rev-vdW-DF2 run on atomic Nb adsorbed on Si-terminated NbSi2(10-12) precovered with 15.6 Si per nm², 1.53 nm² cell (remark: the surface itself rearranges; the layer rearranges into a lower form than its reference; an adsorbed state may be short-lived; the layer has a lower arrangement that the search missed; the layer is metastable) finished: Bader charge on the adsorbate (net) = 0.76 e, work-function difference between the surface with and without the adsorbate = 0.01 eV, highest-frequency harmonic mode of the adsorbate = 234 cm^-1
HSE06 ΔSCF on r2SCAN geometries run on CdTe, In-on-Cd substitution paired with an As-on-Te substitution, charge 0, atom: As with 1 In at 2.59 Å and 3 Cd at 2.62 to 2.63 Å, part of the defect (remark: such values missed their lab check) finished: As 3d binding energy minus that of arsenic substituting for tellurium in charge state -1 = 0.69 eV
DFT-r2SCAN run on cubic In2O3, Sn-on-In substitution paired with a C-on-O substitution, q = 0, point group C1 finished: C-Sn bond distance at the defect site = 2.117 angstrom, total spin moment m_spin = 1 Bohr magnetons
DFT-r2SCAN run on Si vacancy with added 4 H near the interface of pseudomorphic Si0.75Ge0.25 on Si(001), within Si0.75Ge0.25, 3.4 Å from interface no. 1 (remark: one site in one model; shallow levels aren't counted) finished: q (E_VBM ≤ EF ≤ E_CBM, Si0.75Ge0.25) = 0.00 e
ωB97M-V/SMD//B3LYP-D4 run on aqueous Si(OSiH3)(OH)2-OSiH3 + F⁻ reaction (Si–O cleavage, SiO2 cluster model), 4 extra explicit H2O, [etchant] = 1 M, associative pathway (remark: this method missed its lab check) finished: electronic energy of the entrance-channel complex relative to the separated-reactant asymptote = -61.2 kJ/mol, ΔE‡_el (separated reactants → TS1, Si-F bond formation) = -46.4 kJ/mol, electronic energy of INT (adduct) relative to infinitely separated reactants = -62.9 kJ/mol, ΔE_elec of the Si–O bond-breaking transition state TS2 vs. separated reactants = -18.2 kJ/mol, ΔE_elec of the product complex vs. separated reactants = -49.0 kJ/mol
PBEsol on HSE06 geometries run on monoclinic HfO2, Sc-on-Hf substitution paired with a N-on-O substitution, charge -1, spin 1/2, on the O site with 4 Hf at a mean 2.20 Å, about C1 symmetry, nucleus: O with 3 Hf at 2.11 to 2.23 Å and 1 Sc at 2.22 Å, 2.75 Å from the atom with the most spin (remark: this charge is never the stable one) finished: isotropic ¹⁷O HFCC = -7.45 MHz, anisotropic ¹⁷O hyperfine coupling constant b (A∥ = a + 2b) = -6.00 MHz, oxygen-17 quadrupole coupling constant (QCC) = -0.73 MHz, Voronoi atomic spin population ρ = 0.036 electrons
RPBE//r2SCAN+rVV10 run on fluorinated (-111) facet of m-HfO2 carrying 18.3 F per square nanometre, reaction Hf* + F* + iPrOH(g) → Hf(OiPr)* + HF(g) at a top Hf atom (originally bonded to 6 F; already out on the surface, 6.3 Å from its lattice site), surface: rebuilt, cell area: 1.31 nm² (remark: not checked against measurements; a state may be metastable; the surface has many rebuilt forms, and lower ones may exist; the surface is metastable, as it has a lower form) finished: reaction energy ΔE for taking up the ligand = 1.53 eV
DFT-r2SCAN run on amorphous In-Zn-O with In:Zn = 1:5, O atom (neighbours Zn at 1.94 Å (which has 4 O), Zn at 1.99 Å (4 O), In at 2.11 Å (5 O), In at 2.30 Å (5 O); 2.43 Å from the defect) at an O vacancy holding one H (charge +1; as H on metal; the missing O was bonded to 2 In and 2 Zn; nearest metals Zn at 2.0 Å, In at 2.2 Å, Zn at 2.3 Å, In at 2.4 Å and In at 2.8 Å) (remark: such values missed their lab check; a learned potential made the glass) finished: ¹⁷O NMR quadrupolar coupling parameter C_Q = -1.49 MHz, ηQ = 0.62
DFT-r2SCAN run on amorphous In-Ga-O with In:Ga = 1:1, O atom (bonded to 2 In and 2 Ga at 1.97 to 2.21 Å), defect-free, melt-quenched sample 6 (remark: such values missed their lab check; a learned potential made the glass) finished: ¹⁷O NMR quadrupolar coupling parameter C_Q = 1.86 MHz, ηQ = 0.74
DFT-r2SCAN run on C in Fd-3m, cubic, substitutional Re dopant, net magnetization 1 μB (q = 0), 0 μB (q = -1) (remark: such energies were too low in their lab check) finished: vertical photoluminescence energy for electron capture at charge 0 = 1.66 eV, vertical photoionization energy for electron emission from charge state -1 = 1.73 eV, vertical PL energy, valence band hole captured by the defect at q = -1 = 2.63 eV, E_opt (vertical), hole photoionization to the valence band from charge 0 = 2.70 eV
HSE06 on r2SCAN geometries run on BAs in F-43m, cubic, Ge_B at the B core of the 90° Shockley partial dislocation, Burgers vector 1/6⟨112⟩, line along ⟨110⟩, glide plane (111), core structure: glide set, with the double-period reconstruction, one defect per 13.5 Å of line (remark: not checked against measurements) finished: most stable charge state at the dislocation core with the Fermi level at mid-gap = 1 e, equilibrium charge state q in the bulk for EF = E_VBM + Eg/2 = 1 e
r2SCAN on HSE06 geometries run on GaN, Ag-on-Ga substitution, charge +1, spin 3/2, about C3v symmetry, nucleus: Ga with 4 N at 1.93 to 1.96 Å, 3.24 Å from the atom with the most spin, mean of 3 alike (remark: the isotropic part lacks core polarization; in a test radical the isotropic part was over 25% off the all-electron value) finished: isotropic hyperfine parameter a(⁶⁹Ga) = -24.0 MHz, ⁶⁹Ga anisotropic hyperfine parameter b (A∥ = a + 2b) = 0.75 MHz